Computed values

r2SCAN+rVV10 run on NiAg2Sn3 (P6_3/mmc, hexagonal), (21-30) face, spin polarisation off finished: vacuum work function = 4.43 eV
DFT-r2SCAN run on hcp Ag (P63/mmc), (10-10) surface finished: vacuum work function = 4.38 eV; vs experiment: Ag (Fm-3m): work function = 4.7 eV (photoelectric)
DFT-r2SCAN run on Hf5GaGe3 (P6_3/mcm, hexagonal), (11-22) face finished: vacuum work function = 4.14 eV
DFT-r2SCAN run on Cr2RhPt2 (I4/mmm, tetragonal), (001) face finished: vacuum work function = 5.01 eV
DFT-r2SCAN run on α-MoSi2 (I4/mmm, tetragonal), (103) face finished: vacuum work function = 4.59 eV; vs experiment: MoSi2 (I4/mmm): work function = 4.5 eV
DFT-r2SCAN run on ThOsAlH2 (P6_3/mmc, hexagonal), (0001) face finished: vacuum work function = 2.36 eV
DFT-r2SCAN run on AlB2-type MgB2, (11-22) face finished: vacuum work function = 3.82 eV
DFT-PBEsol run on Re3B4 (P6_3/mmc, hexagonal), (10-11) face finished: vacuum work function = 4.99 eV
r2SCAN+rVV10 run on NaMoAs2 (P-6m2, hexagonal), (11-21) face finished: vacuum work function = 2.99 eV
DFT-PBEsol run on Zr4BN (Imma, orthorhombic), (110) face finished: vacuum work function = 3.68 eV
DFT-r2SCAN run on ScGa3Al2 (P-3m1, trigonal), (10-10) face finished: vacuum work function = 4.01 eV
DFT-r2SCAN run on C49 ZrSi2, (130) face finished: vacuum work function = 4.22 eV; vs experiment: ZrSi2 (Cmcm): work function = 3.95 eV
DFT-r2SCAN run on Nb4CoGa (P4/mcc, tetragonal), (101) face, spin polarisation off finished: vacuum work function = 4.17 eV
DFT-r2SCAN run on Zr2WOs3 (R-3m, rhombohedral), (21-31) face finished: vacuum work function = 3.94 eV
DFT-r2SCAN run on Nb6Tc7Al (R-3, rhombohedral), (14-50) face finished: vacuum work function = 4.52 eV
DFT-r2SCAN run on ScFe2Si2 (I4/mmm, tetragonal), (116) face finished: vacuum work function = 4.32 eV
r2SCAN+rVV10 run on VSb2I2 (R-3m), (0001) surface finished: vacuum work function = 3.76 eV
DFT-r2SCAN run on VSiAs (P4/nmm, tetragonal), (001) face finished: vacuum work function = 5.09 eV
r2SCAN+D4 run on U2GeSe (C2/c, monoclinic), (11-1) face finished: vacuum work function = 3.12 eV
DFT-r2SCAN run on CaRh3Si2 (Imma), (011) surface finished: vacuum work function = 2.82 eV
DFT-r2SCAN run on CsTi2TaS6 (P-6c2, hexagonal), (11-24) face finished: vacuum work function = 4.19 eV
DFT-r2SCAN run on Ti3O (Cmmm, orthorhombic), (010) face finished: vacuum work function = 3.99 eV
DFT-r2SCAN run on YCoAl (Imma), (101) surface finished: vacuum work function = 2.90 eV
DFT-r2SCAN run on Zr6Ni7Sn6 (P3m1, trigonal), (11-20) face, spin polarisation off finished: vacuum work function = 4.12 eV
DFT-r2SCAN run on Heusler Rh2MnGe (Fm-3m, cubic), (331) face finished: vacuum work function = 4.37 eV
r2SCAN+rVV10 run on Ge2Te3 (P-31m), (10-13) surface finished: vacuum work function = 4.88 eV
r2SCAN+rVV10 run on Ti16N17 (P-1, triclinic), (01-3) face finished: vacuum work function = 2.99 eV
DFT-r2SCAN run on AlB2-type TiB2 (P6/mmm), (10-11) surface finished: vacuum work function = 4.52 eV; vs experiment: TiB2 (P6/mmm): work function = 3.88 eV (thermionic constant term, thermionic emission)
DFT-r2SCAN run on TbYSb2 (P4/mmm, tetragonal), (110) face finished: vacuum work function = 4.09 eV
DFT-r2SCAN run on Ti3NbN4 (Cmmm), (201) surface finished: vacuum work function = 2.83 eV
DFT-r2SCAN run on MnFe6Co (R-3m, rhombohedral), (10-17) face finished: vacuum work function = 3.89 eV
DFT-PBEsol run on Ca2NiSi3 (Fddd), (011) surface, no spin finished: vacuum work function = 3.80 eV